Crystal & Symmetry & Method & Resistivity times mean free path along worst axis [×10⁻¹⁶ Ω m²] \\
\hline
intermetallic Sc₃Ir₂In₃ & P-62m, No. 189 & r²SCAN & 15.2 \\